crystal	symmetry	functional	energy given off on taking up solid Cu [eV per Cu atom]	mass that the first step takes up as Cu [%]
YZr5N6 (yttrium zirconium nitride)	P-3m1, trigonal	r²SCAN	0.00	0.0
HfTa3C4 (hafnium tantalum carbide)	Pm-3m, cubic	r²SCAN	0.00	0.0